Calculated properties

We ran HSE06 on a film with its surfaces parallel to the (10-10) planes of VMoSi (about 12 Å thick (on the ordered crystal's own axes), with Hf for the outermost V) and found that its calculated electronic band gap is 0.00 eV.
We ran PBEsol on the (101) surface plane of Pd5Cu4 (space group No. 139) (10.1 Å film) and found that its calculated electronic band gap is 0.00 eV.
We ran HSE06 on the (110) surface plane of Ba2LuWO6 (space group No. 225) (8.8 Å film) and found that its calculated electronic band gap is 0.00 eV.
When Hf8Au2SiGeC4 (space group No. 44) is calculated with LDA, the calculated electronic band gap is 0.00 eV.
We ran N12 on the (010) surface plane of Cu2CdIn2Se5 (space group No. 8) (4.1 Å film) and found that its calculated electronic band gap is 0.98 eV.
We ran rev-vdW-DF2 on the (10-10) surface plane of Mg2RhSi (space group No. 194) (10.8 Å film) and found that its calculated electronic band gap is 0.00 eV.
When the (110) surface of Ag2SiAs2 (space group I-42d) (14.4 Å film) is calculated with HSE06, the calculated electronic band gap is 1.38 eV.
We ran HSE06 on the (100) surface plane of ScRuNiSi2 (space group No. 119) (9.6 Å film) and found that its calculated electronic band gap is 0.00 eV.